DFT results

Calculations on the (112) surface of cristobalite-type BPO4 [I-4] (ending in half a plane of O over 2 O and BP, from the bulk band edges) with r2SCAN meta-GGA yield an ionization potential (IP) of 10.5 eV.
Calculations on hexagonal Nb6Ba3Si4O26 (10-10) [No. 189] (2 O termination above Ba, from the bulk band edges) with r2SCAN meta-GGA yield an ionization potential (IP) of 7.7 eV.
With HSE06 hybrid DFT, we obtain for the (210) surface of Ga3AlSb4 [P-43m] (ending in half a plane of Sb over 2 Ga, from the bulk band edges) an ionization potential (IP) of 4.7 eV.
With HSE06 hybrid DFT, we obtain for monoclinic Sr2BN2I (210) [No. 11] (2 N termination above SrN2, from the bulk band edges) an ionization potential (IP) of 5.0 eV.
Calculations on NaCl-type magnesium selenide (210) (half a plane of MgSe termination above MgSe, from the bulk band edges) with r2SCAN meta-GGA yield an ionization potential (IP) of 5.5 eV.
Calculations on the (100) surface of K4B10O15(OH)4 [C2/c] (ending in H over half a plane of O, B, K, half a plane of O, O and O, from the bulk band edges) with HSE06 hybrid DFT yield an ionization potential (IP) of 6.5 eV.
When GaSb (F-43m) is measured, the ionisation energy is 4.8 eV (photoemission threshold). Calculations on wurtzite gallium(III) antimonide (21-30) [No. 186] (GaSb termination above GaSb, from the bulk band edges) with HSE06 hybrid DFT yield an ionization potential (IP) of 4.6 eV.
With HSE06 hybrid DFT, we obtain for a (110)-oriented surface of monoclinic EuAl3(BO3)4 (europium aluminium borate) [No. 5] (O termination above O, B and EuO, from the bulk band edges) an ionization potential (IP) of 7.9 eV.
Calculations on the (001) surface of Pr2SiO4(CN2) [P-1] (ending in ON over Pr, from the bulk band edges) with HSE06 hybrid DFT (remark: 4f levels left out) yield an ionization potential (IP) of 6.1 eV.
Calculations on orthorhombic TiCa2O4 (001) [No. 70] (2 O termination above Ca2Ti, from the bulk band edges) with r2SCAN meta-GGA yield an ionization potential (IP) of 6.9 eV.
Calculations on orthorhombic ZnSr2BaO4 (130) [No. 63] (half a plane of Zn termination above Ba, from the bulk band edges) with r2SCAN meta-GGA yield an ionization potential (IP) of 3.8 eV.
With r²SCAN+rVV10, we obtain for the (111) surface of TeSe2 [C2/m] (ending in half a plane of TeSe2 over TeSe2, from the bulk band edges) an ionization potential (IP) of 5.0 eV.
With HSE06 hybrid DFT, we obtain for triclinic nickel(II) metavanadate (11-1) (3 O termination above Ni, from the bulk band edges) an ionization potential (IP) of 8.3 eV.
Calculations on rhombohedral AlFeF6 (10-14) [No. 148] (F termination above F and FeAlF2, from the bulk band edges) with r²SCAN+U yield an ionization potential (IP) of 12.0 eV.
Calculations on chalcopyrite SnBeAs2 (101) (half a plane of As termination above Sn, from the bulk band edges) with r2SCAN meta-GGA yield an ionization potential (IP) of 4.8 eV.
With r2SCAN meta-GGA, we obtain for the (101) surface of BaCuV2O7 [Pnma] (ending in 2 O over Cu, V, 2 O and 2 O, from the bulk band edges) an ionization potential (IP) of 7.6 eV.
Calculations on a (10-11)-oriented surface of trigonal CoBr2 (cobalt dibromide) [No. 164] (Br termination above Co, from the bulk band edges) with HSE06 hybrid DFT yield an ionization potential (IP) of 7.9 eV.
With HSE06 hybrid DFT, we obtain for the (001) surface of CH3NH3AsO2·H2O [P21] (ending in H over O, from the bulk band edges) an ionization potential (IP) of 6.1 eV.
Calculations on a (100)-oriented surface of MFM-300(In) (C16H8In2O10) (H (out of In2H) termination above half a plane of H2O4, 2 O, 2 In (out of In2H) and 2 C, from the bulk band edges) with HSE06 hybrid DFT yield an ionization potential (IP) of 7.1 eV.
With r2SCAN meta-GGA, we obtain for the (110) surface of CaMgB14 [Imma] (ending in half a plane of Mg over 2 B, from the bulk band edges) an ionization potential (IP) of 5.0 eV.
Calculations on a (11-1)-oriented surface of petedunnite (ZnCaSi2O6) [No. 15] (Si termination above 2 O, from the bulk band edges) with HSE06 hybrid DFT yield an ionization potential (IP) of 7.9 eV.
With r2SCAN meta-GGA, we obtain for tetragonal Bi2Pt4Ti3Sb2 (101) [No. 121] (half a plane of Bi termination above Pt, from the bulk band edges) an ionization potential (IP) of 4.5 eV.
Calculations on trigonal PtP2O6F2 (01-13) [No. 147] (F termination above half a plane of O, P, O, O, F, Pt and O, from the bulk band edges) with HSE06 hybrid DFT yield an ionization potential (IP) of 9.0 eV.
Calculations on the (100) surface of CsSbClF3 [I-42m] (ending in half a plane of F over half a plane of F and Sb2Cl, from the bulk band edges) with r2SCAN meta-GGA yield an ionization potential (IP) of 6.3 eV.